DFT results

At the r2SCAN + T-matrix and Boltzmann transport level, Zr on Zn's site in wurtzite ZnO [P63mc] (charge +2, no free-carrier scattering, 1e20 defects/cm³) (remark: this method missed its lab check on dopants that give free carriers; the defect's scattering is probably a little low; the change in the bonds probably reaches beyond the atoms calculated) shows an average rate of phonon scattering by defects at 1.5 THz from bond-stiffness changes alone of 97 ns⁻¹, an average rate of phonon scattering by defects at 2 THz from bond-stiffness changes alone of 39 ns⁻¹, an average rate of phonon scattering by defects at 3 THz from bond-stiffness changes alone of 43 ns⁻¹ and an average rate of phonon scattering by defects at 4 THz from bond-stiffness changes alone of 35 ns⁻¹.